Calculated properties

Compound, System, Method, Remark, Result
amorphous SiO2, "reaction Si-O + H2O → Si-OH + H-O of one molecule with one Si-O bond, at one 1.63 Å bond picked as typical, with the attacked Si bonded to 4 O, and the leaving O to 2 Si at an angle of 142° to the bond, with the molecule beside it, before it reacts", r²SCAN+rVV10, a learned potential made the glass, distance from the attacked Si to the leaving O 1.63 Å; distance from the attacked Si to the molecule's O 3.19 Å; distance from the molecule's O to the transferred H 0.97 Å; distance from the leaving O to the transferred H 2.46 Å
low-k organosilicate glass (SiCOH) with a 2:3 CH3:Si ratio (Si27C18O45H54 supercell), "reaction Si-O + H2O → Si-OH + H-O of one molecule with one Si-O bond, at the TS geometry for scission of a representative 1.62 Å bond in a 150° Si–O–Si linkage, attacked Si attached to 3 O and 1 C, leaving-group O to 2 Si", r²SCAN+rVV10, the glass is a bond-switching model, distance from the attacked Si to the leaving O 1.94 Å; distance from the attacked Si to the molecule's O 1.80 Å; distance from the molecule's O to the transferred H 1.37 Å; distance from the leaving O to the transferred H 1.07 Å
borophosphosilicate glass (BPSG) with 3 B and 2 P atoms per 14 Si atoms (Si28B6P4O75 cell), "reaction Si-O + H2 → Si-H + H-O of one molecule with one Si-O bond, in the reactant complex for cleavage of one typical Si–O bond (length 1.62 Å, Si–O–Si angle 136°, Si center bound to 4 O, departing O to 2 Si)", r²SCAN+rVV10, the glass is a bond-switching model, distance from the attacked Si to the leaving O 1.62 Å; distance from the attacked Si to the molecule's attacking H 3.13 Å; distance from the molecule's attacking H to the transferred H 0.74 Å; distance from the leaving O to the transferred H 3.04 Å
amorphous SiOₓ with x = 1.75 (modelled as Si40O70), "reaction Si-O + HF → Si-F + H-O of one molecule with one Si-O bond, at one 1.62 Å bond picked as typical, with the attacked Si bonded to 4 O, and the leaving O to 2 Si at an angle of 135° to the bond, with the molecule beside it, before it reacts", r²SCAN+rVV10, the glass is a bond-switching model, distance from the attacked Si to the leaving O 1.64 Å; distance from the attacked Si to the molecule's F 3.79 Å; distance from the molecule's F to the transferred H 0.95 Å; distance from the leaving O to the transferred H 1.73 Å
amorphous phase of Si4O5N2, "reaction Si-O + NH3 → Si-NH2 + H-O of one molecule with one Si-O bond, in the product formed at one typical bond 1.62 Å long, which had 3 O and 1 N around the attacked silicon and 2 Si around the outgoing oxygen at 124° to the bond", r²SCAN+rVV10, a learned potential made the glass; other bonds change too; the attacked bond doesn't fully break, distance from the attacked Si to the leaving O 1.93 Å; distance from the attacked Si to the molecule's N 1.81 Å; distance from the molecule's N to the transferred H 3.14 Å; distance from the leaving O to the transferred H 0.97 Å
"amorphous SiOCN (hydrogen content 11 at.%, cell composition Si40O40N18C10H14)", "reaction Si-O + H2O → Si-OH + H-O of one molecule with one Si-O bond, at one 1.63 Å bond picked as typical, with the attacked Si bonded to 2 O, 1 N and 1 C, and the leaving O to 2 Si at an angle of 126° to the bond, with the molecule beside it, before it reacts", r²SCAN+rVV10, the glass is a bond-switching model, distance from the attacked Si to the leaving O 1.63 Å; distance from the attacked Si to the molecule's O 4.08 Å; distance from the molecule's O to the transferred H 0.98 Å; distance from the leaving O to the transferred H 3.00 Å
CH2-bridged OSG (SiCOH) with CH2 at 25% of the bridging sites (modeled as Si32C16O48H32), "reaction Si-O + HBr → Si-Br + H-O of one molecule with one Si-O bond, initial state with the molecule adjacent, one site selected for a low TS, site geometry: d(Si–O) = 1.64 Å, ∠Si–O–Si = 135°, neighbors: 3 O + 1 C (attacked Si), 2 Si (leaving O)", r²SCAN+rVV10, the glass is a bond-switching model, distance from the attacked Si to the leaving O 1.63 Å; distance from the attacked Si to the molecule's Br 4.09 Å; distance from the molecule's Br to the transferred H 1.44 Å; distance from the leaving O to the transferred H 3.32 Å
organosilicate glass (SiCOH) with CH3/Si = 1 (Si22C22O33H66 model), "reaction Si-O + HCl → Si-Cl + H-O of one molecule with one Si-O bond, at the TS geometry for scission of a representative 1.63 Å bond in a 133° Si–O–Si linkage, attacked Si attached to 3 O and 1 C, leaving-group O to 2 Si", r²SCAN+rVV10, the glass is a bond-switching model, distance from the attacked Si to the leaving O 1.87 Å; distance from the attacked Si to the molecule's Cl 2.48 Å; distance from the molecule's Cl to the transferred H 1.93 Å; distance from the leaving O to the transferred H 1.01 Å
amorphous phase of Na2Si2O5, "reaction Si-O + H2O → Si-OH + H-O of one molecule with one Si-O bond, at one 1.56 Å bond picked as typical, with the attacked Si bonded to 4 O, and the leaving O to 1 Si and 3 Na at angles of 112°, 113° and 144° to the bond, in the product", r²SCAN+rVV10, a learned potential made the glass; other bonds change too; the attacked bond doesn't fully break, distance from the attacked Si to the leaving O 1.73 Å; distance from the attacked Si to the molecule's O 1.72 Å; distance from the molecule's O to the transferred H 2.31 Å; distance from the leaving O to the transferred H 1.00 Å
amorphous Zn2SiO4, "reaction Si-O + HF → Si-F + H-O of one molecule with one Si-O bond, at one 1.6 Å bond picked for a low transition state, with the attacked Si bonded to 4 O, and the leaving O to 1 Si and 1 Zn at an angle of 109° to the bond, at the transition state", r²SCAN+rVV10, a learned potential made the glass; other bonds change too; a higher saddle may lie on the way, distance from the attacked Si to the leaving O 1.70 Å; distance from the attacked Si to the molecule's F 2.16 Å; distance from the molecule's F to the transferred H 2.12 Å; distance from the leaving O to the transferred H 1.00 Å
amorphous phase of ZrSiO4, "reaction Si-O + H2O → Si-OH + H-O of one molecule with one Si-O bond, at one 1.67 Å bond picked for a low transition state, with the attacked Si bonded to 4 O, and the leaving O to 1 Si and 2 Zr at angles of 98° and 105° to the bond, in the product", r²SCAN+rVV10, a learned potential made the glass, distance from the attacked Si to the leaving O 2.83 Å; distance from the attacked Si to the molecule's O 1.65 Å; distance from the molecule's O to the transferred H 1.73 Å; distance from the leaving O to the transferred H 0.98 Å
borosilicate glass with four B to 15 Si (modelled as Si30B8O72), "reaction Si-O + HF → Si-F + H-O of one molecule with one Si-O bond, at one 1.63 Å bond picked for a low product, with the attacked Si bonded to 4 O, and the leaving O to 1 B and 1 Si at an angle of 137° to the bond, with the molecule beside it, before it reacts", r²SCAN+rVV10, the glass is a bond-switching model, distance from the attacked Si to the leaving O 1.66 Å; distance from the attacked Si to the molecule's F 3.22 Å; distance from the molecule's F to the transferred H 0.96 Å; distance from the leaving O to the transferred H 1.62 Å
organosilicate glass (SiCOH) with one methyl group to three Si (modelled as Si30C10O55H30), "reaction Si-O + H2O → Si-OH + H-O of one molecule with one Si-O bond, at one 1.62 Å bond picked for a low transition state, with the attacked Si bonded to 4 O, and the leaving O to 2 Si at an angle of 122° to the bond, with the molecule beside it, before it reacts", r²SCAN+rVV10, the glass is a bond-switching model, distance from the attacked Si to the leaving O 1.62 Å; distance from the attacked Si to the molecule's O 5.65 Å; distance from the molecule's O to the transferred H 0.97 Å; distance from the leaving O to the transferred H 4.43 Å
amorphous SiO2 with one OH group to six Si (modelled as Si36O75H6), "reaction Si-O + H2 → Si-H + H-O of one molecule with one Si-O bond, at one 1.61 Å bond picked as typical, with the attacked Si bonded to 4 O, and the leaving O to 2 Si at an angle of 157° to the bond, with the molecule beside it, before it reacts", r²SCAN+rVV10, the glass is a bond-switching model, distance from the attacked Si to the leaving O 1.61 Å; distance from the attacked Si to the molecule's attacking H 2.82 Å; distance from the molecule's attacking H to the transferred H 0.74 Å; distance from the leaving O to the transferred H 2.60 Å
amorphous phase of Y2Si2O7, "reaction Si-O + H2O → Si-OH + H-O of one molecule with one Si-O bond, at one 1.7 Å bond picked for a low product, with the attacked Si bonded to 4 O, and the leaving O to 2 Si and 1 Y at angles of 128° and 139° to the bond, with the molecule beside it, before it reacts", r²SCAN+rVV10, a learned potential made the glass; other bonds change too, distance from the attacked Si to the leaving O 1.68 Å; distance from the attacked Si to the molecule's O 3.44 Å; distance from the molecule's O to the transferred H 0.98 Å; distance from the leaving O to the transferred H 5.52 Å
amorphous SiOₓ with x = 1.5 (modelled as Si44O66), "reaction Si-O + HF → Si-F + H-O of one molecule with one Si-O bond, at one 1.64 Å bond picked as typical, with the attacked Si bonded to 4 O, and the leaving O to 2 Si at an angle of 124° to the bond, with the molecule beside it, before it reacts", r²SCAN+rVV10, the glass is a bond-switching model, distance from the attacked Si to the leaving O 1.64 Å; distance from the attacked Si to the molecule's F 4.54 Å; distance from the molecule's F to the transferred H 0.96 Å; distance from the leaving O to the transferred H 6.26 Å